Calculated properties

Within PBE, rock-salt AlN is found to have an energy of formation of -1.24 eV per atom. Measurements on AlN (P63mc) find a formation enthalpy of -76.47 kcal/mol (single crystal, 298.15 K, direct nitridation calorimetry).
dolomite-type CaB2SnO6 (at 3 gigapascals) was studied in HSE06@PBE, where its calculated band gap equals 5.99 eV.
SnSi7 (Pm) (+1.5% biaxial strain in the (100) plane) was studied in HSE03 (remark: doubtful: it includes the strain energy of another functional's geometry), where its energy relative to the unstrained cell equals 11.18 meV/atom.
Within r²SCAN, RuNbB (P-62m) (+3% uniaxial deformation along [11-20]) is found to have a density of states within about 0.2 eV of the Fermi level of 0.626 states/eV per atom.
Within PBEsol, brannerite-type V2CuO6 (C2/m) (remark: doubtful) is found to have a lattice constant a of 9.169 Å, a lattice constant b of 3.528 Å, a lattice constant c of 6.312 Å, a density of 4.593 g/cm³, a mean distance to the nearest neighbour of 1.739 Å and a β of the conventional cell of 112.2 °.
Pb3Y5 (P63/mcm) was studied in optB86b-vdW, where its density of states within about 0.4 eV of the Fermi level equals 0.687 states/eV per atom.
Within MACE-MPA-0+D3(BJ) (machine-learned potential), NbTaTl2O6 (P4/mmm) (+2% uniaxial deformation along [110]) is found to have a volume of 13.6 Å³ per atom.
HfV3O8 (C2/m) was studied in PBEsol, where its density equals 6.153 g/cm³, its mean distance to the nearest neighbour equals 1.922 Å, its lattice constant a equals 9.152 Å, its lattice constant b equals 5.875 Å, its lattice constant c equals 4.611 Å and its β of the conventional cell equals 90.68 °.